DFT results

Within HSE06, a substitutional tantalum impurity at the silicon site in beta-trisilicon tetranitride in No. 176 (charge 0, spin 1/2, about Cs symmetry, nucleus: Ta with 5 N at 1.94 to 2.73 Å, part of the defect and with the most spin) (remark: transition-metal guests' couplings missed their lab check; much of the isotropic part may be the PAW potential's error; the PAW potential made test molecules' isotropic parts too large; the orbital term is left out, and may be large; the isotropic part lacks core polarization; in a test radical the isotropic part was over 25% off the all-electron value) is found to have a smallest-magnitude principal value of the ¹⁸¹Ta hyperfine coupling tensor of -124 MHz, a ¹⁸¹Ta principal hyperfine constant of second-largest magnitude of -288 MHz and a tantalum-181 principal hyperfine parameter of greatest magnitude of -332 MHz.